First-principles data

RPBE//rev-vdW-DF2 run on *CHCH2CH2C → *CCH2CH2C + *H over Ru(0001) finished: activation barrier from the adsorbed reactant = 0.12 eV
RPBE//rev-vdW-DF2 run on Mo(CH2CHCH2)(CO)* → Mo(CO)* + CH2CHCH2* on Mo(321) finished: activation barrier from the adsorbed reactant = 0.75 eV